Computed values

* Al5Ti4 [I4/mmm], neutral interstitial helium atom (He_i), 27-atom supercell: mBEEF near-Fermi-level density of states (DOS, window half-width ≈ 0.4 eV) 0.635 states/eV per atom
* Hg4ZnSe4Te [Imm2], (100) surface, 8.6 Å film: PBEsol+D3(BJ) conduction band minimum below the vacuum level 4.5 eV
* AlAuCu [Ama2], substitutional palladium on the gold site (PdAu), 1 out of 12: optPBE-vdW near-Fermi-level density of states (DOS, window half-width ≈ 0.4 eV) 0.269 states/eV per atom
* LiPbYb, (11-20)-oriented film, ~10 Å thick, outermost Li replaced by Ag: HSE (remark: doubtful: this k-mesh is coarse for a metal) work function Φ 3.8 eV